Calculated properties

Q: What does SCAN give for Ti6Ge2Ta (space group P-62m)?
A: The density of states within about 0.2 eV of the Fermi level is 0.801 states/eV per atom.

Q: What does vdW-DF3-opt2 give for Nb4Sn3 (space group I4/mmm)?
A: The density of states within about 0.2 eV of the Fermi level is 0.668 states/eV per atom.

Q: What does TM give for BaTiSe3 (space group Pm-3m)?
A: The density of states within about 0.2 eV of the Fermi level is 0.327 states/eV per atom.

Task: estimate the DFT (LDA) result for Ga6MoNb (space group P4/mmm).
Answer: density of states within about 0.2 eV of the Fermi level 0.478 states/eV per atom, spin polarisation near the Fermi level 12.60 % and largest spin moment on one atom 0.205 μB